First-principles data

According to GGA-PBEsol, rhombohedral BiGaO3 (R3c) ((0001) biaxial strain, ε_∥ = -2.25%, ε_⊥ = 0) has a theoretical electronic band gap of 3.0 eV.
At the GGA-PBE level, trigonal HgPbSe2 (P3m1) (remark: doubtful: it includes the strain energy of another functional's geometry) shows a formation energy per atom of -0.3 eV per atom.
At the r²SCAN level, MnCo4Ni3 (P-4m2) shows a near-Fermi-level density of states (DOS, window half-width ≈ 0.2 eV) of 0.670 states/eV per atom, an electron spin polarization in an energy window around E_F of -57.24 % and a highest spin magnetic moment among all atomic sites of 3.492 μ_B.
At the SCAN level, hexagonal Mn3Sn2Ti3 (P-6m2) (remark: doubtful) shows a net spin moment of 0.8 μB/atom.